First-principles data

[r2SCAN meta-GGA] Ti diffusion along the Σ3 (111)[1-10] symmetric tilt grain boundary in fcc Rh (remark: this method missed its lab check): segregation energy from its most stable site in bulk Rh (negative if bound) = -0.10 eV
[r2SCAN meta-GGA] Pd diffusion along the coincidence interface of Rh(111) with O-terminated α-quartz SiO2(0001), matched at 13:4 surface cells, rotated by 13.9°, SiO2 strained by -1.5% and -1.5% (remark: this method missed its lab check; an idealized interface): segregation energy from its most stable site in bulk Rh (negative if bound) = -0.53 eV
[RPBE] Cl diffusion along the coherent interface of Rh(111) with Ru(0001), matched at 1:1 surface cells, rotated by 0°, Ru strained by -0.6% and -0.6% (remark: the same calculation in r2SCAN missed its lab check; an idealized interface): segregation energy from its most stable site in bulk Rh (negative if bound) = -0.13 eV
[RPBE] Mn diffusion along the coincidence interface of Rh(111) with β-Si3N4(0001), matched at 25:3 surface cells, rotated by 30°, Si3N4 strained by 2% and 2% (remark: the same calculation in r2SCAN missed its lab check; an idealized interface): segregation energy from its most stable site in bulk Rh (negative if bound) = -0.33 eV
[DFT (PBEsol)] Y diffusion along the Rh(111)/Ti-terminated TiN(111) coincidence interface, matched at 16:13 surface cells, rotated by 13.9°, TiN strained by -0.4% and -0.4% (remark: the same calculation in r2SCAN missed its lab check; an idealized interface): segregation energy from its most stable site in bulk Rh (negative if bound) = -0.29 eV
[DFT (PBEsol)] P diffusion along the coincidence interface of Rh(111) with N-terminated WC-type TaN(0001), matched at 16:13 surface cells, rotated by 13.9°, TaN strained by 1.5% and 1.5% (remark: the same calculation in r2SCAN missed its lab check; an idealized interface): segregation energy from its most stable site in bulk Rh (negative if bound) = -0.59 eV